First-principles data

## RuNi₂Sr₆O₁₂ (space group C2/m)
r2SCAN+U results
net magnetic moment: 0.19 μB per atom

## Ga₂CuSc₈ (space group C2/m)
r²SCAN results
net magnetic moment: 0.00 μB per atom